Calculated properties

formula, space group, theory, result, expt.
Zr3V2Sn3B, "P63/mcm, hexagonal", r2SCAN, D_calc 7.39 g/cm3; decomposition energy (negative if stable) 35 meV atom⁻¹; cohesive energy Ec 5.30 eV atom⁻¹; electronic DOS g(EF) 0.23 per eV per atom, -
NbAs, I41md, vdW-DF3-opt2, D_calc 7.98 g/cm3; decomposition energy (negative if stable) -101 meV atom⁻¹; electronic DOS g(EF) 0.07 per eV per atom, density = 7.93 g/cm³ (tetragonal)